NH/TiN(111) (1 ML, adsorbed at the next-layer N sites), reaction Ru(tmm)(CO)3 → Ru(tmm)(CO)2* + CO (Ru(tmm)(CO)3 = tricarbonyl(trimethylenemethane)ruthenium), 0.93 nm² slab cell, gas phase at 10 Pa; transition-state theory on optB88-vdW//r2SCAN+rVV10 (remark: r2SCAN+rVV10 missed its lab check on sticking probabilities; a product has no bond to the surface, and might desorb); log10 of the backward rate constant (s⁻¹) at 250 °C: 9.0
bare W(110), reaction MoCp2H2 → MoH(C5H5)2* + H* (MoCp2H2 = bis(cyclopentadienyl)dihydridomolybdenum) at a full inhibitor layer of aniline (bound by aniline → C6H6N* + ½ H2; 2.7 per nm²), less one molecule per cell,, 1.48 nm² cell, gas at 10 Pa; transition-state theory on rev-vdW-DF2//r2SCAN+rVV10 (remark: not checked against measurements; from a constrained structure, not a true saddle; other bonds change too; with estimated vibrations); log10 of the backward rate constant (s⁻¹) at 250 °C: 9.4